Computed values

According to HSE06, the Ta_Si defect in 4H-SiC (P63mc) (4H polytype, charge 0, spin 1/2, on the quasi-cubic site of Si, about C1 symmetry, nucleus: Si with 4 C at 1.86 to 1.91 Å, 3.04 Å from the atom with the most spin) (remark: not fully relaxed; the isotropic part lacks core polarization) has a ²⁹Si Fermi contact term of -75.3 MHz and an A_dip(²⁹Si) (A∥ = A_iso + 2A_dip) of -1.90 MHz.